Computed values

r2SCAN+rVV10 predicts that a surface Si atom (bonded to 4 Ni and Si, and to N of the adsorbate; 0.1 Å above the adsorbate-free surface's top heavy atom; one of 3 alike) beside reacted Sn(NMe2)4 (split into C6H18N3Sn (on Ni and Si) and C2H6N (on Si)) on clean (010) face of orthorhombic NiSi (Pnma, shortest axis b) (θ = 0.44 nm⁻²) (remark: the thin slab distorts; the surface is metastable, as it has a lower form; other products may be lower) has a shortest bond length Si-Ni of 2.24 Å, a longest bond length Si-Ni of 2.42 Å, a bond length Si-Si of 2.46 Å and a bond length Si-N (to the adsorbate) of 1.89 Å.